Simulation summary

crystal & case & method & remark & minimum activation energy over directions, referenced to bulk diffusion [eV] & ΔQ + E$_{seg}$ for the direction of lowest activation energy, with ΔQ = Q$_{gb}$ − Q$_{bulk}$ [eV] \\
\hline
F diffusion along the coincidence interface of Cu(111) with N-terminated WC-type TaN(0001) & matched at 4:3 surface cells, rotated by 30°, TaN strained by -0.6% and -0.6% & r2SCAN meta-GGA & this method missed its lab check; an idealized interface; some host atoms leave their sites in the lowest form & -0.30 & -0.96 \\
boundary diffusion of Cl along the Σ5 (001) TGB in face-centered cubic Ir & - & DFT (PBEsol) & the same calculation in r2SCAN missed its lab check; may depend on the cell's width & -1.11 & -3.04 \\
Zn diffusion along the Σ13 (320)[001] symmetric tilt grain boundary in fcc Cu & - & r2SCAN meta-GGA & this method missed its lab check; may depend on the cell's width & -1.07 & -1.25 \\